With GGA-PBEsol, we obtain for O6 Te1 W1 (#123) an average volume per atom of 13.6 Å³ per atom.